First-principles data

BeMg$_{2}$B$_{2}$O$_{6}$ (space group Pnn2)
functional: DFT (PBEsol)
mean distance from Be to its 6 nearest neighbours: 1.963 Å

Be$_{2}$MgB$_{2}$O$_{6}$ (space group Pnnm)
functional: DFT (PBEsol)
mean distance from Be to its 6 nearest neighbours: 1.904 Å